First-principles data

- Y2PdAuAl4 (No. 6): BEEF-vdW computed band gap 0.00 eV
- Pd3Au(100) slab (No. 139), 9.8 Å film: HSE06 computed band gap 0.00 eV
- IrCo2Cu2Al5 (No. 12), Ga_{Al} center (next to 3 Al, 3 Co, 3 Cu and 2 Ir), 1 in 15: PBEsol substitution energy 0.41 eV
- Ni5Ag3 (No. 69): PBEsol volume 12.7 Å³/atom
- LaScCuNi3 (No. 156): r²SCAN density 6.858 g/cm³, mean distance to the nearest neighbour 2.539 Å, lattice constant a 4.065 Å, lattice constant c 7.168 Å, mean distance from Cu to its 7 nearest neighbours 2.623 Å, mean distance from Ni to its 7 nearest neighbours 2.598 Å
- AgCu2Al4 (No. 166): PBEsol lowest optical phonon at the zone centre (negative if imaginary) 59.31 cm⁻¹
- FeCoSi, (010) film, about 7 Å thick, with Hf for the outermost Co: LDA net moment 0.46 μB/atom
- M'-type YbTaO4(010) slab, 16.0 Å film: r²SCAN (remark: 4f levels left out) ionization energy 8.06 eV
- TbRh2B2C(100) slab (No. 139), 3.8 Å film: HSE06 density of states within about 0.2 eV of the Fermi level 0.270 states/eV per atom, spin polarisation near the Fermi level 0.43 %, largest spin moment on one atom 5.962 μB
- ordered Sc0.5In0.25Al0.25N (No. 65), Cd_{Sc} center, 1 in 8: PBEsol substitution energy 6.41 eV
- HfVTa2Ge2 (No. 107): r²SCAN elastic constant C33 324.8 GPa, elastic constant C44 35.50 GPa, Poisson's ratio (Hill average) 0.365
- CsRbNaAs (No. 186): MACE-MPA-0 (machine-learned potential) bulk modulus 9 GPa
- SrZn2Sn2(010) slab (No. 11), 6.8 Å film: r²SCAN+SOC work function 4.07 eV
- ordered Ga0.25Al0.75P0.75As0.25 (No. 38): mTASK computed widest gap near the Fermi level 2.389 eV, computed gap between filled and empty levels 2.389 eV
- Zn2Pt3Si (R-3m): r²SCAN computed band gap 0.00 eV
- Sc2Fe2CSn2(010) slab (No. 12), 6.7 Å film: PBEsol density of states within about 0.2 eV of the Fermi level 0.779 states/eV per atom, spin polarisation near the Fermi level -12.88 %, largest spin moment on one atom 1.302 μB